[DFT-r2SCAN] tetragonal U4P5S3 (I4mm, #107): energy released on reaction with ice = 0.88 eV per molecule
[DFT-r2SCAN] tetragonal UAs2 (P4/nmm, #129): energy released on reaction with ice = 1.29 eV per molecule
[DFT-r2SCAN] rhombohedral U2PS (R-3m, #166): energy released on reaction with ice = 2.88 eV per molecule
[DFT-r2SCAN] tetragonal URu2Pt (P4/mmm, #123): energy released on reaction with ice = 1.85 eV per molecule
[DFT-r2SCAN] hexagonal UPtGa (P-62m, #189): energy released on reaction with ice = 2.44 eV per molecule
[DFT-r2SCAN] rhombohedral LaUN2 (R-3m, #166): energy released on reaction with ice = 3.63 eV per molecule
[DFT-r2SCAN] hexagonal URuSb (P-62m, #189) (remark: the crystal is unstable): energy released on reaction with ice = 3.50 eV per molecule
[DFT-r2SCAN] monoclinic MgAc2ZrO6 (C2/m, #12): energy released on reaction with ice = 0.49 eV per molecule